Formula & Space group & System & Functional & Remark & Result \\
\hline
amorphous InGaZnO4 (cooled at 3 K/ps) & - & O atom (bonded to 1 In and 2 Ga; 2.98 Å from the defect) at an O vacancy with one H 2.1 Å away (charge -1; as H on metal; the missing O was bonded to 2 In, 1 Ga and 1 Zn; the metals nearest to the vacant site are In at 1.3 Å, In at 2.1 Å, Ga at 2.3 Å, Zn at 2.7 Å and Ga at 3.4 Å) & LAK on r2SCAN geometries & such values missed their lab check; a learned potential made the glass; metals trap two of the electrons, and in HSE06 such forms are almost never as stable as charge +1 & ¹⁷O QCC (C_Q) 3.55 MHz \\
C dangling bond (backed by three Si) with added OH near the interface of Al2O3 on 4H-SiC(0001) & - & interface 2 (Al$_{2}$O$_{3}$ on the carbon face, (000-1), of 4H-SiC), 1.0 Å into the 4H-SiC & hybrid DFT (HSE06) & one site in one model; involves a charge that breaks a bond of the interface's own; its depth differs with its charge & net magnetic moment (spin only) in charge state -1 1 Bohr magnetons; largest atomic Hirshfeld spin population, on C, charge state -1 0.10 Bohr magnetons \\
bare RuAl(110) surface & - & ordered monolayer of the sulfonic acid C8H18O3S (R-SO3H → RSO3* + ½ H2, R = octyl), surface density 3.19 molecules per nm², 2 in each cell & BEEF-vdW on rev-vdW-DF2 geometries & not checked against measurements; r2SCAN+rVV10's magnetism here may be an artefact & reaction energy per molecule relative to the uncoated surface and gas-phase molecules (negative = favorable) -1.75 eV; Φ$_{bare}$ 4.91 eV \\
ZrH$_{2}$F$_{2}$ + H$_{2}$ → ZrH$_{3}$F + HF (gas-phase protonolysis) & - & - & PW6B95-D3(BJ)//ωB97X-D3(BJ) & the same calculation in ωB97M-V missed its lab check on transition metals' reaction enthalpies & ΔH$_{r}$(T = 298 K) 231.6 kJ/mol \\
amorphous Ga-Zn oxide (Ga:Zn = 1:1) & - & Ga atom (bonded to 4 O; 3.82 Å from the defect) at an O vacancy holding one H (charge -1; as H on metal; the missing O was bonded to 1 Ga and 2 Zn; nearest metals Zn at 1.5 Å, Zn at 2.1 Å, Ga at 2.7 Å, Ga at 2.9 Å and Ga at 3.4 Å) & DFT (r2SCAN) & not checked against measurements; a learned potential made the glass; metals trap two of the electrons; without the cell's charged background, about 0.2 eV higher per unit of positive charge; with the core hole its sign may differ & Ga 1s binding energy shift without final-state effects, relative to the Ga average in the defect-free film -0.11 eV; initial-state Ga 1s core-level binding energy shift relative to the same atom in the defect-free structure -0.19 eV \\
Ni2Al3 & P-3m1 & In migration by the vacancy mechanism, on Al's site, paired with a vacancy of Al & PBEsol on r2SCAN geometries & not checked against measurements; an upper bound; activation energies built on it missed their lab check & migration barrier within the (001) plane 1.11 eV; upper-bound activation energy for migration in three dimensions 1.62 eV; energy of the highest solute–vacancy exchange transition state above the lowest-energy solute–vacancy pair 0.63 eV \\
Mo(110) covered by half a monolayer of O in 3-fold hollow sites with (2×1) periodicity & - & band of the rock of CH3 bonded to N (mixed with the antisymmetric N-C stretch of CH3 bonded to N; the 4th highest in wavenumber of 4 such; one mode per cell) at the reacting site after the step SiMe3(NMe2) → SiMe3* + NMe2*, 1.1 nm² surface cell & DFT (PBEsol) & not checked against measurements; the product may have lower forms & I$_{IR}$ per cell (E ⊥ surface) 0.2 km/mol \\
Ge(110):H with one H on every top-layer Ge atom, after uptake of 2.9 HCl per nm² & - & 1.36 nm² supercell & RPBE//r2SCAN+rVV10 & a rebuilt layer, which a real surface needn't reach; r2SCAN+rVV10 missed its lab check on level shifts & surface-modification-induced change in vacuum level relative to the electrostatic potential at the slab center 0.72 eV \\
HZO (HfZrO$_{4}$) & No. 7 & complex of an Y dopant on a Zr site and a La dopant on a Hf site, 0 charge state, polar o-phase, Hf and Zr ordered on alternate (001) planes & DFT (r2SCAN) & - & Bader charge on a single O atom at 4.1 Å from the defect centre -1.32 e; Bader charge on a single O atom at 4.6 Å from the defect centre -0.74 e; Bader charge on a single O atom at 6.9 Å from the defect centre -1.34 e \\
gaseous V(NHMe)4 & - & name: tetrakis(methylamido)vanadium & binary-encounter-Bethe (BEB) theory on G0W0 levels//ωB97X-D3(BJ) & not checked against measurements & Maxwellian electron-impact ionization rate coefficient at T$_{e}$ = 2 eV 1.3e-15 m³/s; Maxwellian electron-impact ionization rate coefficient at T$_{e}$ = 3 eV 8.2e-15 m³/s; Maxwellian electron-impact ionization rate coefficient at T$_{e}$ = 5 eV 4.5e-14 m³/s; Maxwellian electron-impact ionization rate coefficient at T$_{e}$ = 10 eV 2.1e-13 m³/s \\
4H-SiC & P63mc & interstitial Rh, 4H polytype, charge +1, spin 1, about C3v symmetry, nucleus: Si with 4 C at 1.85 to 1.88 Å, 4.0 Å from the atom with the most spin, mean of 3 alike & PBEsol on HSE06 geometries & the ground state is unsure & integrated spin magnetization in the atom's Voronoi volume 0.031 electrons \\
monoclinic HfO2 & P21/c & Si on Hf's site next to W on Hf's site, net spin 1 μB at charge -1 and 2 μB at charge -2, in a metastable form at charge -2 & HISS & may be a broken-symmetry spin state; such values missed their lab check & vertical optical transition energy for electron ionization at q = -2 2.07 eV \\
Mn_6 on Ru(0001) with 1 ML of H in fcc hollows & - & putative global minimum, unreacted with the surface & DFT (PBEsol) & the same calculation in r2SCAN+rVV10 missed its lab check; a larger cell may hold a lower, longer shape; rests on an intact structure that is metastable against reacting with the surface & −E$_{form}$ per atom of the adsorbed cluster, relative to isolated adatoms (positive = stable) 0.51 eV; E$_{detach}$ (one atom to an isolated adatom) 0.58 eV; cluster binding energy per atom with respect to atoms in vacuum (> 0 if bound) 3.54 eV; energy cost of dividing into two surface-bound clusters with 4 and 2 atoms 0.91 eV; energy cost of dividing into two surface-bound clusters with 3 and 3 atoms 0.69 eV \\
In-Ga-Zn oxide (amorphous, 2:3:1 metal atomic ratio) & - & O atom (bonded to 1 In, 2 Ga and 1 Zn; 3.80 Å from the defect) at interstitial H (charge -1; as a hydroxyl; nearest metals Ga at 2.5 Å, In at 2.7 Å, Ga at 2.9 Å, In at 2.9 Å and Ga at 3.1 Å) & DFT (r2SCAN) & such values missed their lab check; a learned potential made the glass; metals trap two of the electrons, and in HSE06 such forms are almost never as stable as charge +1 & ¹⁷O QCC (C_Q) 3.10 MHz; EFG asymmetry parameter η 0.58 \\
fluorinated wurtzite ZnO(10-10) (F coverage 11.9 nm⁻²) & - & C atom (in C2H6Al; bonded to 3 H and Al) of reacted AlMe2Cl (split into C2H6Al (on F, O and Zn) and Cl (on Zn)), surface coverage 0.75 nm⁻² & PBEsol ΔSCF on r2SCAN+rVV10 geometries & not checked against measurements; the surface is metastable, as it has a lower form; other products may be lower & C 1s core-level shift with respect to C bound to 3 H and Al in gaseous dimethylaluminum chloride -0.98 eV \\
short-circuited capacitor of orthorhombic Pca2_1 Hf$_{0.5}$Zr$_{0.5}$O$_{2}$(001) with ZrN(001) electrodes & - & 8 cation layers, ordered alloy, rock-salt ZrN strained to match the film, abrupt interfaces, single domain, polarization referenced to cubic fluorite & r2SCAN+rVV10 & the same calculation in HSE06 missed its lab check & n-type Schottky barrier with polarisation pointing away from the interface 1.14 eV; Φ$_{n}$ (P pointing toward the interface) 1.14 eV; E$_{F}$ − E$_{V}$ at the interface that the polarisation points away from 3.47 eV; φ$_{Bp}$ at the interface where P points from the film into the electrode 3.47 eV \\
h-BN & P63/mmc & C on B's site, net spin 1 μB at charge 0 and 0 μB at charge -1 & DD-r2SCAN & such values missed their lab check & Franck–Condon shift d$_{FC}$ in charge state 0, from the geometry of charge state -1 1.03 eV; Huang–Rhys factor in charge state 0, starting from the geometry of charge state -1 25; effective phonon energy at charge 0, 0/-1 configuration coordinate 37 meV; Franck–Condon shift d$_{FC}$ in charge state -1, from the geometry of charge state 0 0.67 eV; Huang–Rhys factor in charge state -1, starting from the geometry of charge state 0 11; effective phonon energy at charge -1, 0/-1 configuration coordinate 55 meV \\
α-quartz silica & - & complex of Li at an interstitial site and a C dopant on an O site, charge 0, spin 1/2, about C1 symmetry, nucleus: Si with 3 O at 1.61 to 1.62 Å and 1 C at 1.83 Å, 1.83 Å from the atom with the most spin & r2SCAN on HSE06 geometries & - & integrated spin magnetization in the atom's Voronoi volume 0.011 electrons \\
cadmium telluride (CdTe) & No. 216 & Ag interstitial at the Cd-terminated core of the Frank partial dislocation of interstitial character, (111) stacking fault bounded by a 1/3⟨111⟩ partial running along ⟨110⟩, minimum-energy core found, linear defect density 1 per 18.5 Å & DFT (r2SCAN) & this method missed its lab check in Si; includes the potential of a charged line, which depends on the cell & dislocation binding energy for a Fermi level 0.67 eV above the valence band maximum, positive if attractive 0.69 eV; dislocation binding energy for a Fermi level 1.15 eV above the valence band maximum, positive if attractive 0.69 eV \\
atomic Cl adsorbed on Si-terminated MnP-type RhSi(011) (axes b < a < c) precovered with 20.2 Rh per nm² & - & supercell area of 1.58 nm² & rev-vdW-DF2 & this method missed its lab check on clean surfaces & ΔE$_{ads}$ (negative for stable adsorption) -3.86 eV; adsorption energy relative to that on the clean surface (positive = destabilized) -0.23 eV \\
hydroxylated monoclinic ZrO2(-111), with 4.5 bridging OH per nm² & - & O atom (bonded to S, and to Zr of the surface) of intact adsorbed MeSO3H, coverage 0.75 per nm² & r2SCAN on r2SCAN+rVV10 geometries & at best metastable, as a reacted form is lower; a bond of the surface opens & ground-state partial charge on O from Bader analysis -1.37 e; atoms-in-molecules (AIM) charge on O with the core vacancy present and its charge counted -0.78 e; extra electrons in the adsorbate's Bader volumes with the core hole relative to the ground state (overestimate of charge transfer) 0.14 \\
beta-silicon nitride & No. 176 & complex of a N vacancy defect and an O dopant on a N site, 3-fold Si-coordinated N site (mean distance 1.73 Å) and 3-fold Si-coordinated N site (mean distance 1.74 Å), total magnetic moment 0 μB for q = +2 and 1 μB for q = +1, metastable configuration for q = +1 & DFT (r2SCAN) & one charge is never the lowest (negative U); the pair isn't bound at some charges & mass-weighted displacement ΔQ between charge states +2 and +1 1.82 amu^½ Å; max. atomic displacement, +2/+1 0.17 Å \\
the reactant complex of the gas-phase protolysis Cu(dmap)2 + CH3OH → Cu(CH3O)(dmap) + Hdmap & - & doublet; Hdmap: 1-dimethylamino-2-propanol, dmap: 1-dimethylamino-2-propoxide & PBE0-D3(BJ)//ωB97X-D3(BJ) & not checked against measurements & relative enthalpy at 298 K (vs. separated reactants) -48.2 kJ/mol \\
Zn-doped InAlP$_{2}$ (P-4m2, 6.25% of Al sites substituted, 6.8×10²⁰ cm⁻³) & - & chemically ordered alloy, periodic neutral impurities, r2SCAN lattice of the undoped host, spin-orbit coupling neglected & DFT (r2SCAN) & not checked against measurements & energy of the VBM above the Fermi level for the undoped host at the same hole concentration, assuming rigid bands 0.213 eV; D(E$_{F}$) for rigid bands of the pure host at matched hole density 6.8e+21 per eV per cm³ \\